Simulation summary

| Crystal | Symmetry | Method | Remark | Highest zone-center phonon [cm-1] |
|---|---|---|---|---|
| KLaHf₂O₆ | Pmm2, orthorhombic | MACE-MPA-0 (machine-learned potential) | without LO-TO splitting | 761 |